Within HISS, Al_Ga with added F near the a-HfO$_{2}$/a-InGaZnO$_{4}$ interface (z = 2.9 Å into amorphous InGaZnO$_{4}$, with z = 0 at interface 1) (remark: one site in one model; a metastable level in HSE06; its depth differs with its charge; the same calculation in HSE06 missed its lab check) is found to have a transition level above valence band of amorphous InGaZnO4 (0/-1) of 1.33 eV.

interstitial O near the interface of amorphous SiO2 on amorphous InGaZnO4 (model 2) (6.3 Å into the amorphous InGaZnO4 from interface 2, bonded to 1 Ga + 1 In + 1 Zn at charge +2, bonded to 1 Ga + 1 In + 1 Zn at charge -2) was studied in HISS (remark: one site in one model; a metastable level in HSE06; the glass itself may hold the carrier; the defect moves or rebonds away from this site; its depth differs with its charge; the same calculation in HSE06 missed its lab check), where its transition level above valence band of amorphous InGaZnO4 (0/-1) equals 2.75 eV.